First-principles data

RS-DDH gives substitutional Se on the Br site in tetragonal Y2O2BrI [No. 99] (1/4 substitution) (remark: doubtful: differences from other cells or methods may come from unequal k-meshes, smearings or other settings) a largest atomic spin magnetic moment of 0.743 Bohr magnetons.
LDA gives monoclinic Cu5Mg(110) [No. 12] (t_film = 10.0 Å) (remark: doubtful: it includes the strain energy of another functional's geometry) a surface energy of 1.77 J/m2.
PET-OMAD-S (machine-learned potential) gives substitutional Cl on the Se site (site 1 of 2) in rhombohedral Ir4LaSe8 [No. 166] (1/16 substitution) a substitutional energy of -0.29 eV.
Experimentally, undoped GeS2 (phase not stated) has a band gap of 3.4 eV. HSE06 predicts that substitutional Fe on the Ge site (site 1 of 2) in orthorhombic GeS2 [No. 43] (1/12 substitution) has a calculated widest gap in the density of states around EF of 1.428 eV, a calculated occupied-unoccupied gap of 1.428 eV, a net magnetic moment of the simulation cell (spin only) of 4 Bohr magnetons and a largest atomic spin magnetic moment of 3.775 Bohr magnetons.
r2SCAN+D3(BJ) predicts that a neutral Se antisite on the S site (site 2 of 3) in monoclinic MoWS3Se [No. 8] (36-atom host supercell) has a calculated widest gap in the density of states around EF of 0.963 eV and a calculated occupied-unoccupied gap of 0.963 eV.
r²SCAN gives Sr2AgGa [Amm2] a density of electronic states g(E) within roughly 0.4 eV on either side of the Fermi level of 0.746 states/eV per atom.
PBEsol predicts that the (11-20) surface of Rb4BeP2 [R-3m] (5.7 Å film) has a surface energy of 0.21 J/m2.
BEEF-vdW gives MnIn [P4/mmm] a calculated E_gap of 0.00 eV.
mBEEF gives monoclinic ReMo4S9Te [No. 8] a density of electronic states g(E) within roughly 0.4 eV on either side of the Fermi level of 0.439 states/eV per atom, a near-EF spin polarization of 4.27 % and a largest atomic spin magnetic moment of 0.357 Bohr magnetons.
r²SCAN gives Hf substituting for Cu in delafossite ScCuO2 [R-3m] (1 in 7) a net magnetic moment of the simulation cell (spin only) of 1 Bohr magnetons and a largest atomic spin magnetic moment of 0.195 Bohr magnetons.
r²SCAN predicts that Si11Ge [C2] has a shear modulus (VRH average) of 68.36 GPa, an aggregate Young's modulus Y (VRH) of 161.0 GPa, a Poisson's ratio νH in the Hill approximation of 0.177, a Vickers hardness HV from an empirical formula of 10.32 GPa, a polycrystalline P-wave velocity of 7.819 km/s and an isotropic aggregate VS of 4.896 km/s.
r²SCAN predicts that substitutional Zn on the Co site (11-fold site) in hexagonal Co5MnGe3 [No. 193] (1/20 substitution) (remark: not the ground state; doubtful: the cells may differ in a second way, such as a distortion that only some of them made, so their differences needn't come from the stated change) has a substitutional energy of 0.33 eV.
r2SCAN-L predicts that a neutral Au vacancy (site 4 of 4) in trigonal In3Au4Sb3 [No. 156] (30-atom host supercell) has a density of electronic states g(E) within roughly 0.4 eV on either side of the Fermi level of 0.382 states/eV per atom.
HSE06 predicts that monoclinic Al8W3(100) [No. 12] (t_film = 8.9 Å) has a density of electronic states g(E) within roughly 0.2 eV on either side of the Fermi level of 0.409 states/eV per atom.
r²SCAN gives NbMn [Pm-3m] a density of electronic states g(E) within roughly 0.4 eV on either side of the Fermi level of 0.363 states/eV per atom.
r2SCAN+D3(BJ) predicts that a neutral Mg vacancy in tetragonal Zn2CdMgO4 [No. 111] (32-atom host supercell) has a net magnetic moment of the simulation cell (spin only) of 1.998 Bohr magnetons and a largest atomic spin magnetic moment of 0.300 Bohr magnetons.